With r2SCAN+D3(BJ), we obtain for the (11-20) surface of Cd2ZnS2Te in P3m1, No. 156 (4.1 Å thick film) an ionization energy of 6.0 eV. With TASK, we obtain for the (110) surface of Si2CGe in Fmm2, No. 42 (9.7 Å thick film) an ionization energy of 4.9 eV. With SG4, we obtain for the (100) surface of SrBe2N2 in I4/mcm, No. 140 (11.2 Å thick film) an ionization energy of 4.7 eV. Calculations on the (10-10) surface of NaTl2CrCl6 in P-3m1, No. 164 (17.9 Å thick film) with HSE12s yield an ionization energy of 7.6 eV. Calculations on the (001) surface of La2CrO6 in C2/c (12.0 Å film) with DFT (PBEsol) yield an ionization energy of 5.1 eV. With r2SCAN+D3(BJ)-ATM, we obtain for the (110) surface of RbSnCl2I in P21/m, No. 11 (9.2 Å thick film) an ionization energy of 6.4 eV. Calculations on the (100) surface of Cd4ZnS5 in Imm2 (6.1 Å film) with SG4 yield an ionization energy of 5.8 eV. With DFT (PBEsol), we obtain for the (001) surface of Ra2ZrO4 in I4/mmm (13.8 Å film) an ionization energy of 3.6 eV. Calculations on the (100) surface of Cs2SnBr4I2 in I4/mmm, No. 139 (11.9 Å thick film) with HSE12 yield an ionization energy of 7.2 eV. With r2SCAN meta-GGA, we obtain for the (100) surface of K2MgSnTe4 in I-42m, No. 121 (4.3 Å thick film) an ionization energy of 5.7 eV. Calculations on the neutral Vac_{F} defect (site 3 of 3) in a sheet of Sn2HfF8 (33-atom simulation cell) with HSE06 hybrid DFT (remark: doubtful) yield an ionization energy of 4.7 eV. Calculations on the (001) surface of potassium tetrahydroborate in P42/nmc, No. 137 (6.5 Å thick film) with PBEsol+D3(BJ) yield an ionization energy of 6.6 eV.